At the PBE level, GaInPSb [Pmm2, No. 25] ((001) biaxial strain, ε = +2%) (remark: without LO-TO splitting) shows a highest zone-center phonon frequency of 278 cm-1.
According to PBEsol, Ge7C [P3m1] (+3% shear strain between [0001] and [1-100]) has a mean distance to the nearest neighbour of 2.279 Å, a shortest distance from C to its first shell of neighbours of 1.991 Å and a longest distance from C to its first shell of neighbours of 2.016 Å.